| crystal | space group | case | functional | remark | result |
|---|---|---|---|---|---|
| a free-standing (100) film of 6 cation layers cut from antipolar orthorhombic (Pbca) Hf0.5Zr0.5O2 | - | indexed on a 10.0 × 5.2 × 5.1 Å cell, Hf and Zr in alternate planes, with 1 NH3 taken up on each face per 27 Å² cell | r2SCAN+rVV10 | not checked against measurements | effective coordination number (ECoN) of cation layer 1, counted from the surface (average of the two surfaces) 6.05; effective coordination number (ECoN) of cation layer 2, counted from the surface (average of the two surfaces) 6.8; effective coordination number (ECoN) of cation layer 3, counted from the surface (average of the two surfaces) 6.9 |
| the gas-phase protolysis MoCp2Cl2 + HI → MoCpCl2I + CpH | - | - | ωB97X-D3(BJ) | - | reaction entropy ΔS_r (298 K, 1 bar) 55.8 J/(mol K); ZPE contribution to the enthalpy of reaction 3.6 kJ/mol |
| aqueous-phase substitution reaction [VO(C6H5O2)(OH)(H2O)2]⁺ + C6H6O2 → [VO(C6H5O2)2(H2O)2]⁺ + H2O | - | ligand, in any protonation state: catecholate | PBE0-D3(BJ)/SMD//B3LYP-D4 with 12 explicit outer waters | not checked against measurements, and ωB97M-V/SMD's mean absolute error on binding constants is 2.5 log units | log_10 K (25 °C) 1.0 |
| amorphous SiO_x network with stoichiometry x = 1.75 (represented by Si40O70) | - | reaction Si-Si + HCl → Si-Cl + H-Si of one molecule with one Si-Si bond, at one 2.35 Å bond picked for a low transition state, with the attacked Si bonded to 3 O and 1 Si, and the leaving Si to 3 O and 1 Si at angles of 105°, 112° and 116° to the bond | transition-state theory on r2SCAN+rVV10 | not checked against measurements; the glass is a bond-switching model; other bonds change too; no tunnelling or back reaction | log₁₀(k_0/s⁻¹) at 25 °C, with the zero-point term absorbed into the prefactor k_0 12.9; log10(k/s⁻¹) at 400 °C, with the molecule already next to the bond 2.0; log10(r/s⁻¹) for the per-bond rate r at 400 °C and an equilibrium gas pressure of 1 bar -1.3; log₁₀(k_0/s⁻¹) at 400 °C, with the zero-point term absorbed into the prefactor k_0 12.5; log10(k/s⁻¹) at 900 °C, with the molecule already next to the bond 6.3; log10(r/s⁻¹) for the per-bond rate r at 900 °C and an equilibrium gas pressure of 1 bar 1.8 |
| shorted metal/AlN/metal structure ((0001)-oriented wurtzite film, Ru(0001) electrodes) | - | 16 cation planes thick, hcp Ru strained to fit the film, abrupt single-domain model | PBEsol with a finer k-mesh on r2SCAN+rVV10 geometries | the same calculation in HSE06 missed its lab check; sensitive to the k-mesh | φ_Bn at the interface where P points from the electrode into the film 2.58 eV; φ_Bn at the interface where P points from the film into the electrode 2.68 eV; φ_Bp at the interface where P points from the electrode into the film 1.64 eV; p-type Schottky barrier with polarisation pointing towards the interface 1.54 eV |
| α-cristobalite SiO2(101) surface with 4.9 single silanol groups/nm² | - | reaction O-Al(NMe2)2* + H2O → O-Al(NMe2)(OH)* + HNMe2 (co-reactant's ligand exchange; following O-H* + Al(NMe2)3 → O-Al(NMe2)2* + HNMe2; the grafted Al is bonded to one O and one OH of the surface), 1.63 nm² cell | r2SCAN+rVV10 | not checked against measurements; includes a rearrangement of the surface | adsorption energy E_ads of the reactant (negative = exothermic) -0.86 eV |
| (-111)-oriented monoclinic ZrO2 after surface hydroxylation (4.5 × 10¹⁴ OH/cm² in bridging sites) | - | O atom (in C6H17HfN2O; bonded to H and Hf, and to Zr of the surface) of the adsorbed product of the step O-Hf(NEtMe)3* + H2O → O-Hf(NEtMe)2(OH)* + HNEtMe (earlier: Hf(NEtMe)4 binds at O-H and loses NEtMe as HNEtMe), coverage 0.75 per nm² | r2SCAN on r2SCAN+rVV10 geometries | the product may have lower forms | Bader effective charge of oxygen in the ground state -1.34 e; q_Bader(O) with the core hole (hole charge included) -0.84 e; Bader electrons gained by the adsorbate upon core-hole creation (overestimates the charge transfer) 0.22 |
| hexagonal lanthana | #164 | Co-on-La substitution, charge +1, spin 5/2, about C3v symmetry, nucleus: O with 1 Co at 1.84 Å and 3 La at 2.40 Å, 1.84 Å from the atom with the most spin | HSE06 | - | p-orbital spin population in the atom's PAW sphere 0.294 electrons |
| Al substituting for Zr paired with an O vacancy at the 180° domain wall on (010) in polar orthorhombic (Pca2₁) ZrO2 | - | with the tetragonal pattern reversed and the polar layers in register, which is locally Pbca, charge +1, defect at (0, 0, 0) and (-0.25, -0.25, -0.25) of the non-polar parent's cell, 3-fold O site, one defect per 54 Å² of wall, wall moving with oxygen crossing the cation plane | PBEsol on r2SCAN+rVV10 geometries | not checked against measurements | DW migration barrier, defect-free, same wall area 0.650 eV |
| AlI2 on Al/Co-terminated CoAl(110) with 6.6 preadsorbed Cl atoms/nm² | - | 0.91 nm² cell | optB88-vdW//rev-vdW-DF2 | the same calculation in rev-vdW-DF2 missed its lab check on clean surfaces; an adsorbed state may be short-lived; a bond is so stretched that an adsorbate may be little more than its pieces | E_ads − E_ads(clean surface), positive if weaker 1.06 eV |
| NF3 on the bare tantalum (110) surface | - | coverage 0.81 per nm², reacted: split into N (on Ta) and 3 × F (on Ta), 3 F-N bonds opened | r2SCAN+rVV10 | this method missed its lab check; other products may be lower | reactive adsorption energy from the gas (negative if exothermic) -16.35 eV |
| amorphous InGaZnO4 surface with OH at an areal density of 6.9 nm⁻² | - | surface In atom (bonded to 5 O; 3.8 Å below the adsorbate-free surface's top heavy atom) beside the adsorbed product of the step O-H* + O-AlMeCl* → (O)2AlCl* + CH4 (earlier: AlMe2Cl monomer binds at O-H and loses Me as CH4), coverage 0.86 per nm² | HSE06 ΔSCF on r2SCAN+rVV10 geometries | its lab check passed, but had no case like this; one small patch, and a learned potential made the glass; the surface is metastable, as it has a lower form; the product may have lower forms | In 3d5/2 BE shift from the substrate signal 0.22 eV |
| a Ga vacancy near the interface of Al2O3 on Ga-terminated GaAs(001) | - | 9.0 Å into the GaAs from interface 2, the lower cation-terminated (001) face of GaAs against Al2O3, at a site bonded to 4 As | HISS | one site in one model; a metastable level in HSE06; the defect moves or rebonds away from this site; not converged with the cell's size; the same calculation in HSE06 missed its lab check | thermodynamic charge transition level ε(+1/0) referenced to the GaAs valence band maximum 1.18 eV; thermodynamic charge transition level ε(+1/-1) referenced to the GaAs valence band maximum 0.61 eV; thermodynamic charge transition level ε(0/-1) referenced to the GaAs valence band maximum 0.05 eV |
| reaction Cu(P(CH3)3)(Cp)* → Cu(cyclo[CCHCHCHCH])(P(CH3)3)* + H* on Cu(111) | - | - | harmonic transition-state theory on RPBE//rev-vdW-DF2 | the reactant is unbound in this method, so this means little | log10 of the forward rate coefficient in s⁻¹ at 200 °C -0.5; log10 of the forward rate coefficient in s⁻¹ at 300 °C 1.7; log10 of the forward rate coefficient in s⁻¹ at 400 °C 3.4 |
| reaction Mo((CH3)3CN)2Cl2* → Mo((CH3)3CN)2Cl* + Cl* on Mo(110) precovered with 2.3 (CH3)3CN per nm² | - | 1.75 nm² cell | RPBE//rev-vdW-DF2 | it may split as it lands; the saddle has no imaginary mode on a rigid slab; the reactant is unbound in this method, so this means little; the top lies below the separated reactants or products | activation energy from the adsorbed reactant -0.06 eV |
| Au atom dissolved interstitially in amorphous Pd80Si20 | - | relaxed from the largest voids, mean over sites | r²SCAN | a learned potential made the glass | electrons lost by Au at the lowest-barrier hop's transition state (Bader analysis) -0.33 e; Bader volume of Au at the saddle point of the lowest-barrier hop 18.1 Å³; magnetic moment of Au at the easiest hop's saddle 0 Bohr magnetons; d_NN(Au) at the saddle point of the lowest-barrier hop 2.50 Å |
| gas-phase formation of W(NH2NH)Br4 and HBr from WBr5 and N2H4 by protonolysis | - | - | ωB97X-D3(BJ) | - | r(W–N) for the bond formed in the first product 1.96 Å; Mayer bond order (MBO) of the newly formed W–N bond in the first product 1.63; q_Hirshfeld(W) in product 1 0.43 e; newly formed H–Br bond distance in product 2 1.42 Å; second-product Mayer bond order for the newly created H–Br bond 0.99 |
| surface reaction Ir(CH3C(O)CHC(CH2)O)_ads → Ir_ads + CH3C(O)CHC(CH2)O_ads on Ir(100) | - | - | harmonic transition-state theory on optB88-vdW//rev-vdW-DF2 | the same calculation in rev-vdW-DF2 missed its lab check on barriers; the barrier may be too low, as DFT didn't follow the whole path | log10 of the forward rate coefficient in s⁻¹ at 200 °C 5.4; log10 of the forward rate coefficient in s⁻¹ at 300 °C 6.7; log10 of the forward rate coefficient in s⁻¹ at 400 °C 7.6; log10 of the reverse rate constant in s⁻¹ at 300 °C, per site at unit coverages 8.4 |
| metathesis reaction ScBr3 + SiCl(CH3)3 → ScBr2Cl + SiBr(CH3)3 in the gas phase | - | - | transition-state theory with Eckart tunneling on r2SCAN-D4//ωB97X-D3(BJ) | not checked against measurements; overstated, as the saddle lies below the reactants | log10 k at 100 °C (high-pressure limit, k in cm³ molecule⁻¹ s⁻¹) -15.4; log10 k at 200 °C (high-pressure limit, k in cm³ molecule⁻¹ s⁻¹) -15.4; log10 k at 300 °C (high-pressure limit, k in cm³ molecule⁻¹ s⁻¹) -15.4; log10 k at 400 °C (high-pressure limit, k in cm³ molecule⁻¹ s⁻¹) -15.3 |
| bare GaSb(110) slab | - | etch step SF4(g) → F (on 1 Ga) + SF3 (on 1 Sb) (SF4 breaking its S-F bond), 1.58 nm² cell | r2SCAN+rVV10 | not checked against measurements | E_rxn (product minus isolated reactants) -0.78 eV |
| cobalt disilicide | #225 | added Cu atom, having taken the site of one Co, which it pushed off | GGA-PBEsol | not checked against measurements | formation energy above that of the most favorable Cu site, at the Co-rich extreme where the formation energy of a native defect falls to zero 0.13 eV; formation energy above that of the most favorable Cu site, at the Si-rich extreme where the formation energy of a native defect falls to zero 0.98 eV; defect formation energy relative to the lowest-energy Cu site, with chemical potentials halfway between their extremes 0.55 eV |
| Ga3-coordinated S that takes the place of an N dangling-bond atom near the interface of Si3N4 deposited on polar-face GaN | - | 1.0 Å into the GaN from interface 2, the N face, (000-1), of GaN against Si3N4 | HSE06 | one site in one model; the defect moves or rebonds away from this site; not checked against measurements | passivation reaction energy (negative if exothermic) exchanging atoms with orthorhombic S8 and N2 molecules (Fermi level at mid-gap of GaN) -0.57 eV |
| intact Si–Si bond near the interface between SiO2 and relaxed Si0.75Ge0.25(001) | - | 1.3 Å into the Si0.75Ge0.25 from interface 2, at a site bonded to 2 O + 2 Si | HSE06 | one site in one model | net spin moment, q = 0 0.00 Bohr magnetons; shortest distance across the site, Si-Si (charge state 0) 2.32 Å |
| (CH3)3CNH2 on F-precovered Rh(111) (9.9 F/nm²) | - | 1.01 nm² cell | rev-vdW-DF2 | - | d(N_ads–Rh_surf), shortest 2.13 Å; d_max(C-C) within the adsorbate 1.54 Å; d(C–N) in the adsorbate 1.51 Å |
| hydrogen-covered (111) surface of silicon | - | reaction Cl(g) + H* → HCl(g) (abstraction by a radical) at a surface Si atom, 1.15 nm² cell | r2SCAN+rVV10 | other bonds change too | reaction-induced change in the cell's outward surface dipole, with any gaseous byproduct removed, relative to the surface before the step -0.01 e Å |
| Hf at an Ru site in a-Ru72B28 | - | mean over sites | PBEsol on r2SCAN geometries | the same calculation in r2SCAN missed its lab check; a learned potential made the glass; some hops differ from the host atom's; only 1 site gave a value; sites were chosen for an easy hop of the host's atom | vacancy-mechanism activation energy referenced to Ru self-diffusion, ΔE_m − E_b with E_b positive for attraction -1.55 eV |
| polar orthorhombic (Pca21) ZrO2 with Gd on 12.5% of the cation sites and compensating vacancies on 3.12% of the O sites | - | (001) film at +2% biaxial strain, one quasi-random Zr28Gd4O62 cell, uniform polarization reversal through the tetragonal structure | HSE06 on r2SCAN+rVV10 geometries | not checked against measurements; a more distorted form of the stress-free polar phase is lower; the tetragonal structure is distorted; the reversed state isn't stable | kinetic barrier to reach the tetragonal polymorph 5.5 meV per formula unit |
| wet-etch step in which HF and H3O⁺ in water jointly break the Ga-N bond of the GaN cluster model Ga(OH)F(H2O)-NHGa(OH)2(H2O) | - | 3 further explicit waters, etchant at 1 mol/L, its parts already together, a path on which the metal first binds the new group | LC-ωPBE-D3(BJ)/SMD//B3LYP-D4 | this method missed its lab check; in ωB97M-V/SMD it lies below a neighboring minimum, so is no barrier from that side; includes the metal's uptake of water; the metal may hold too few waters; forms with a further bridge, which can be much lower, were left out | Gibbs free energy of the first transition state (Ga-F bond formation) relative to the separated reactants at 25 °C -29.2 kJ/mol |
| PH3 on clean ZrN(100) | - | coverage 0.73 per nm², intact | RPBE | the program warned about an electronic state | length of the shortest adsorbate-to-surface P-Zr bond 2.88 Å |
| SiH2Cl2* → SiHCl2* + H* on Si-terminated C54-TiSi2(111) with 15.4 F/nm² preadsorbed | - | 1.36 nm² cell | harmonic transition-state theory on r2SCAN+rVV10//rev-vdW-DF2 | the same calculation in rev-vdW-DF2 missed its lab check on clean surfaces' barriers; the surface itself rearranges; the layer rearranges into a lower form than its reference; the layer has a lower arrangement that the search missed; counts from the reactant's rearranged layer; may include a further rebuilding of the surface; may be too fast, as any rise to the separated fragments isn't counted | log10 of the forward rate coefficient in s⁻¹ at 200 °C -2.6; log10 of the forward rate coefficient in s⁻¹ at 300 °C 0.0; log10 of the forward rate coefficient in s⁻¹ at 400 °C 1.8 |
| Ge(100)(2×1) with two F atoms per dimer (one on each Ge) | - | etch step (*Ge)2(*GeF)GeF + MeOH(g) → (*Ge)2(*GeF)Ge(OCH3) + HF(g) (MeOH replacing F), 1.28 nm² cell | HSE06-D3(BJ)//r2SCAN+rVV10 with a ωB97M-V cluster correction | r2SCAN+rVV10 missed its lab check on barriers | E_a (from the adsorbed state) 0.48 eV; transition-state energy relative to the separated reactants -0.21 eV; ΔE‡_rev (adsorbed products → TS) 0.39 eV; overall E_a (max. rise from any state to a later one, incl. desorption) 0.68 eV |
| isolated Bi adatom at the B-type step (triangular microfacet) on Al(111) | - | - | GGA-PBEsol | the same calculation in r2SCAN+rVV10 missed its lab check on metal adatoms | E_ads at the step foot (vs. free atom, negative = bound) -3.561 eV |